{"compound": "Ca4Ag4BiSb3", "space_group": "Pm", "method": "SevenNet-l3i5 (machine-learned potential)", "highest phonon frequency at q = 0 for the cell used in the calculation [cm⁻¹]": 162.3, "mixing energy relative to CaAgSb and CaAgBi in the Pnma structure [meV atom⁻¹]": 0.604}
{"compound": "scandium polonide", "space_group": "P6_3/mmc", "system": "(11-20) facet, 4.0 Å thick film", "method": "BEEF-vdW", "electron work function [eV]": 3.9}
{"compound": "Zn2Ag3", "space_group": "C2/m", "method": "DFT-PBEsol", "DOS within ~0.4 eV of EF [states/eV per atom]": 0.245}
{"compound": "Sc2SbSe", "space_group": "Pnma", "system": "substitutional Mo on the Sb site, site fraction 1/8", "method": "SG4", "DOS within ~0.4 eV of EF [states/eV per atom]": 0.490}
{"compound": "SnPb3F12", "space_group": "P4/mmm", "method": "hybrid DFT (HSE06)", "calculated bandgap [eV]": 3.4}
{"compound": "In2Ga3AsSb4", "space_group": "Imm2", "system": "(100) surface, 8.7 Å film", "method": "WC", "EA [eV]": 3.8}
{"compound": "SrLaAgSe3", "space_group": "C2/m", "system": "neutral La vacancy, 36-atom simulation cell", "method": "hybrid DFT (HSE06)", "calculated widest band gap in the vicinity of the Fermi level [eV]": 1.247, "calculated occupied-unoccupied gap [eV]": 0.000}
{"compound": "L10 iron platinum", "system": "substitutional Zn on the Fe site, with 12.5% zinc", "method": "MS0", "DOS within ~0.4 eV of EF [states/eV per atom]": 0.529, "spin polarization near EF [%]": -41.60, "net spin magnetic moment per cell [μ_B]": 25.09, "maximum atom-resolved spin moment [μ_B]": 3.310}
{"compound": "Ba2VN3", "space_group": "Cmcm", "system": "substitutional P on the N site (6-fold site), site fraction 1/18", "method": "DFT (r2SCAN)", "substitutional energy [eV]": 0.9}
{"compound": "WMo2Co2", "space_group": "I4mm", "method": "DFT-PBEsol", "DOS within ~0.2 eV of EF [states/eV per atom]": 1.101, "spin polarization near EF [%]": -39.85, "maximum atom-resolved spin moment [μ_B]": 0.876}
{"compound": "LiNbIrAl", "space_group": "F-43m", "method": "DFT-PBEsol", "GH [GPa]": 98.87, "Hill-averaged Young's modulus [GPa]": 250.8, "elastic constant C11 [GPa]": 263.5, "elastic constant C12 [GPa]": 139.2, "elastic constant C44 [GPa]": 134.9, "isotropic Poisson ratio (VRH)": 0.269}
{"compound": "SrCa2Ag9", "space_group": "C2/m", "system": "neutral Ca self-interstitial, 36-atom cell, μi = μi(pure element)", "method": "DFT-PBEsol", "ΔEf [eV]": 1.7}
{"compound": "BaSrGe3", "space_group": "C2/c", "system": "substitutional Sn on the Ge site (site 2 of 3), site fraction 1/18", "method": "DFT-PBEsol", "substitutional energy [eV]": 0.1}
{"compound": "CrRh3", "space_group": "P63/mmc", "method": "PET-OMat-S (machine-learned potential)", "atomic volume [Å^3/atom]": 13}
{"compound": "Sr2Pt3Zn6", "space_group": "P-62m", "method": "DFT (r2SCAN)", "lattice constant a [angstrom]": 7.764, "unit-cell parameter c [angstrom]": 4.143, "ρ_calc [g/cc]": 8.851, "⟨dNN⟩ [angstrom]": 2.671, "min. internuclear distance [angstrom]": 2.523}
{"compound": "Mg6Bi2N", "space_group": "Fm-3m", "system": "neutral Mg vacancy, 36-atom cell", "method": "DFT-PBEsol", "DOS within ~0.4 eV of EF [states/eV per atom]": 0.187}